Simulation summary

| crystal | space group | system | theory | remark | result |
|---|---|---|---|---|---|
| Pt2Pd7 | P-31m | - | HISS | - | D(E) averaged from about 0.2 eV below to about 0.2 eV above E_F 1.211 states/eV per atom |
| GaAuTe2 | No. 122 | substitutional Hg impurity at the Ga site, 1 in 8 | DFT-r2SCAN | - | calculated HOMO-LUMO gap 0.000 eV |
| CuO | No. 131 | substitutional Pb impurity at the Cu site, 1 in 16 | HISS | doubtful: the cells may differ in a second way, such as a distortion that only some of them made, so their differences needn't come from the stated change | D(E) averaged from about 0.4 eV below to about 0.4 eV above E_F 0.155 states/eV per atom |
| GaPt2Ti | No. 59 | neutral Ga antisite on the Ti site, 32-atom cell, from the pure elements | optPBE-vdW | doubtful: it includes the strain energy of another functional's geometry | defect formation enthalpy ΔH_f 1.65 eV |